| formula | symmetry | system | functional | remark | result |
|---|---|---|---|---|---|
| atomistic model 2 of the all-amorphous SiO2-on-InGaZnO4 stack | - | O atom (bonded to 1 H at 0.97 Å, 1 Si at 1.70 Å and 1 In at 2.23 Å; bonded to the added H; 0.6 Å into the amorphous SiO2 from the interface) at N on O's site with added H (charge +6; 0.2 Å into the amorphous InGaZnO4 from the interface) in a stack | PBEsol ΔSCF on HSE06 geometries | atoms' shifts narrowly missed their lab check; one small model of the interface; includes a wider rearrangement of the stack; an unsure alignment; includes this model's interface dipole | core-level O 1s binding-energy shift (relative to the mean line inside the amorphous InGaZnO4 without the defect) 3.85 eV; initial-state part of the O 1s shift (relative to the mean line inside the amorphous InGaZnO4 without the defect) 2.35 eV; final-state (screening) part of the O 1s shift (relative to the mean line inside the amorphous InGaZnO4 without the defect) 1.50 eV |
| bilayer of a-HfO2 on top of a-Al2O3 | - | O atom (bonded to 3 Al at 1.73 to 1.89 Å; 1.8 Å from the defect's centre; 3.1 Å into the amorphous Al2O3 from the interface) at an O vacancy (charge +2; 1.9 Å into the amorphous Al2O3 from the interface) in a stack | HSE06 ΔSCF | atoms' shifts narrowly missed their lab check; one small model of the interface; includes a wider rearrangement of the stack | core-level O 1s binding-energy shift (relative to the mean line inside the amorphous Al2O3 without the defect) 0.68 eV |
| a-InZnO (In:Zn = 1:1) | - | O atom (neighbours Zn at 1.90 Å (which has 4 O), Zn at 1.96 Å (3 O), In at 2.05 Å (6 O), Zn at 2.29 Å (4 O); 2.52 Å from the defect) at an O vacancy with one H 2.3 Å away (charge -1; as H on metal; the missing O was bonded to 1 In and 3 Zn; the metals nearest to the vacant site are In at 1.9 Å, Zn at 2.0 Å, Zn at 2.2 Å, Zn at 2.2 Å and In at 3.0 Å) | HSE06 ΔSCF on r²SCAN geometries | not checked against measurements; a learned potential made the glass; it may ionize in a larger cell; metals trap two of the electrons, and in HSE06 such forms are almost never as stable as charge +1; without the cell's charged background, about 0.2 eV higher per unit of positive charge | core-level O 1s binding-energy shift (relative to its element's mean in the defect-free film) -0.29 eV |
| a-InZnO (In:Zn = 1:5) | - | O atom (of a hydroxyl; neighbours Zn at 1.98 Å (which has 4 O), Zn at 2.01 Å (4 O), Zn at 2.07 Å (4 O); H at 0.982 Å; 0.98 Å from the defect) at two interstitial H from a split H2 (charge 0; as one H on metal and a hydroxyl; the metals nearest to either H are Zn at 1.7 Å, Zn at 1.7 Å, Zn at 2.3 Å, Zn at 2.4 Å and Zn at 2.6 Å) | r²SCAN ΔSCF | a learned potential made the glass | core-level O 1s binding-energy shift (relative to its element's mean in the defect-free film) 1.90 eV |
| bixbyite In2O3 | - | Ti-Mg pair (Ti_In–Mg_In), charge 0, on the In site with 6 O at 2.18 Å and the In site with 6 O at 2.13 to 2.23 Å, atom: O with 1 Ti at 2.06 Å, 2 In at 2.13 to 2.20 Å and 1 Mg at 2.15 Å, 2.1 Å from the defect | r²SCAN ΔSCF | such values missed their lab check | core-level O 1s binding-energy shift (relative to the perfect crystal) -0.23 eV; initial-state part of the O 1s shift (relative to the perfect crystal) -0.29 eV; final-state (screening) part of the O 1s shift (relative to the perfect crystal) 0.06 eV |
| amorphous In-Ga-Zn oxide (In:Ga:Zn = 3:1:1) | - | O atom (of a hydroxyl; neighbours Ga at 1.92 Å (which has 6 O), Zn at 2.03 Å (5 O), In at 2.59 Å (6 O); H at 0.984 Å; 0.98 Å from the defect) at interstitial H (charge +1; as a hydroxyl; nearest metals Ga at 2.4 Å, Zn at 2.4 Å, Zn at 2.7 Å, In at 3.0 Å and In at 3.2 Å) | HSE06 ΔSCF on r²SCAN geometries | a learned potential made the glass; without the cell's charged background, about 0.2 eV higher per unit of positive charge | core-level O 1s binding-energy shift (relative to its element's mean in the defect-free film) 1.45 eV |
| orthorhombic Hf0.5Zr0.5O2(100) film on an amorphous SiO2 substrate | - | O atom (bonded to 3 Si at 1.75 to 1.87 Å; 1.7 Å from the defect's centre; 4.4 Å into the amorphous SiO2 from the interface) at an O vacancy (charge +2; 5.7 Å into the amorphous SiO2 from the interface) in a stack | PBEsol ΔSCF on HSE06 geometries | atoms' shifts narrowly missed their lab check; one small model of the interface; the alloy is an ordered stand-in; includes a wider rearrangement of the stack; includes this model's interface dipole | core-level O 1s binding-energy shift (relative to the mean line inside the orthorhombic Hf0.5Zr0.5O2 without the defect) 4.20 eV; initial-state part of the O 1s shift (relative to the mean line inside the orthorhombic Hf0.5Zr0.5O2 without the defect) 2.98 eV; final-state (screening) part of the O 1s shift (relative to the mean line inside the orthorhombic Hf0.5Zr0.5O2 without the defect) 1.22 eV |
| amorphous In-Ga oxide (In:Ga = 2:1) | - | O atom (neighbours Ga at 2.07 Å (which has 6 O), In at 2.11 Å (6 O), In at 2.14 Å (6 O), In at 2.42 Å (7 O); 3.67 Å from the defect) at an O vacancy (charge +2; the missing O was bonded to 2 In and 2 Ga; nearest metals In at 1.8 Å, Ga at 2.1 Å, In at 2.2 Å, Ga at 2.6 Å and Ga at 3.4 Å) | r²SCAN ΔSCF | not checked against measurements; a learned potential made the glass; includes a lasting rearrangement of the glass; without the cell's charged background, about 0.2 eV higher per unit of positive charge | core-level O 1s binding-energy shift (relative to its element's mean in the defect-free film) -0.99 eV |
| SiO2 with an underlying Si3N4 layer | - | O atom (bonded to 1 Si at 1.66 Å and 1 As at 1.80 Å with an angle of 115°; bonded to the added As; 1.0 Å into the amorphous Si3N4 from the interface) at a Si dangling bond (backed by two N and one O) with As in place of the Si (charge 0; 0.4 Å into the amorphous Si3N4 from the interface) in a stack | r²SCAN ΔSCF on HSE06 geometries | atoms' shifts narrowly missed their lab check; one small model of the interface; includes this model's interface dipole | core-level O 1s binding-energy shift (relative to the mean line inside the amorphous SiO2 without the defect) -1.19 eV |
| a-InGaO (In:Ga = 1:5) | - | O atom (neighbours Ga at 1.92 Å (which has 5 O), Ga at 1.94 Å (5 O), In at 2.11 Å (5 O), Ga at 2.18 Å (5 O); 2.43 Å from the defect) at an O vacancy holding two H (charge 0; as two H on metals; the missing O was bonded to 1 In and 2 Ga; nearest metals Ga at 2.0 Å, In at 2.0 Å, Ga at 2.4 Å, Ga at 3.0 Å and Ga at 3.2 Å) | r²SCAN ΔSCF | not checked against measurements; a learned potential made the glass | core-level O 1s binding-energy shift (relative to its element's mean in the defect-free film) -0.38 eV |
| HfO2/SiO2 bilayer on (001)-oriented Si0.75Ge0.25 epitaxially strained to the Si lattice | - | O atom (bonded to 1 Si at 1.62 Å and 1 Al at 1.70 Å with an angle of 139°; bonded to the added Al; at the Si0.75Ge0.25/SiO2 interface at the channel's upper face) at a Si dangling bond (backed by one Ge, one O and one Si) with Al in place of the Si (charge 0; 0.7 Å into the Si0.75Ge0.25 from the Si0.75Ge0.25/SiO2 interface at the channel's upper face) in a stack | r²SCAN ΔSCF on HSE06 geometries | atoms' shifts narrowly missed their lab check; one small model of the interface; the alloy is an ordered stand-in | core-level O 1s binding-energy shift (relative to the mean line inside the amorphous SiO2 on the channel's upper face without the defect) -1.64 eV |
| orthorhombic Hf0.5Zr0.5O2 between TiN(111) electrodes with 5.6 more O per nm² | - | O atom (bonded to 2 Hf at 2.03 to 2.16 Å and 1 Zr at 2.05 Å; 2.9 Å from the defect's centre; 4.2 Å into the orthorhombic Hf0.5Zr0.5O2 from the electrode's outer plane that the polarization points away from) at Al on Zr's site (3.1 Å into the orthorhombic Hf0.5Zr0.5O2 from the electrode's outer plane that the polarization points away from) in a stack | PBEsol ΔSCF on r²SCAN geometries | atoms' shifts narrowly missed their lab check; one small model of the interface; the oxide has a head-to-head domain wall; the shift's zero is unsure by a few tenths of an eV | core-level O 1s binding-energy shift (relative to the mean line 3 to 5.5 Å from the metal in the orthorhombic Hf0.5Zr0.5O2 without the defect) -0.55 eV; initial-state part of the O 1s shift (relative to the mean line 3 to 5.5 Å from the metal in the orthorhombic Hf0.5Zr0.5O2 without the defect) -0.64 eV; final-state (screening) part of the O 1s shift (relative to the mean line 3 to 5.5 Å from the metal in the orthorhombic Hf0.5Zr0.5O2 without the defect) 0.09 eV |
| monoclinic HfO2 | P2_1/c, #14 | Cu-Ca pair (Cu_i–Ca_Hf), charge +1, atom: O with 1 Cu at 1.82 Å, 2 Hf at 2.11 to 2.19 Å and 1 Ca at 2.32 Å, 1.8 Å from the defect | PBEsol ΔSCF on r²SCAN geometries | such values missed their lab check; less sure, as charge may have moved towards the hole | core-level O 1s binding-energy shift (relative to the same site in the perfect crystal) 0.62 eV; core-level O 1s binding-energy shift (relative to the mean over O's sites in the perfect crystal) 0.38 eV |
| hydroxylated hexagonal La2O3(0001), with 10.0 OH per nm² | - | surface O atom (bonded to H and La, and to Ta of the adsorbate; donating an H bond to O; 0.3 Å above the adsorbate-free surface's top heavy atom) beside the adsorbed product of the step O-Ta(NMe2)4* + H2O → O-Ta(NMe2)3(OH)* + HNMe2 (earlier: Ta(NMe2)5 binds at O-H and loses NMe2 as HNMe2), coverage 0.83 per nm² | r²SCAN ΔSCF on r²SCAN+rVV10 geometries | its lab check passed, but had no case like this; one of several forms of this termination; the surface is metastable, as it has a lower form; the substrate's O line converged slowly; the product may have lower forms; a little less sure, as it converged slowly | core-level O 1s binding-energy shift (relative to the substrate's own line) 2.23 eV; final-state (screening) part of the O 1s shift (relative to the substrate's own line) 1.13 eV |
| TiN(001)/amorphous ZrO2/TiN(001) with an excess of 5.2 O atoms nm⁻² | - | O atom (bonded to 1 H at 0.98 Å, 1 Ti at 2.18 Å and 2 Zr at 2.32 to 2.50 Å; bonded to the added H; 2.0 Å into the amorphous ZrO2 from the electrode's outer plane) at interstitial H (2.0 Å into the amorphous ZrO2 from the electrode's outer plane) in a stack | PBEsol ΔSCF on r²SCAN geometries | atoms' shifts narrowly missed their lab check; one small model of the interface | core-level O 1s binding-energy shift (relative to the same atom without the defect) 1.67 eV; initial-state part of the O 1s shift (relative to the same atom without the defect) 0.69 eV; final-state (screening) part of the O 1s shift (relative to the same atom without the defect) 0.98 eV |
| a-InGaO (In:Ga = 1:2) | - | O atom (neighbours Ga at 1.87 Å (which has 4 O), Ga at 1.88 Å (4 O), Ga at 1.97 Å (4 O)), pristine, quenched model 8 | LAK ΔSCF on r²SCAN geometries | not checked against measurements; a learned potential made the glass | core-level O 1s binding-energy shift (relative to its element's mean in the defect-free film) 1.01 eV |